| Formula | Space group | Case | Theory | Remark | Average electron effective mass [m0] |
|---|---|---|---|---|---|
| cesium rubidium cadmium fluoride (CsRbCd<sub>2</sub>F<sub>6</sub>) | Fm-3m | uniaxial [111] strain of -1% | RPBE | - | 0.43 |
| gallium aluminum sulfide (GaAlS<sub>3</sub>) | R-3 | - | PBEsol | doubtful | 0.15 |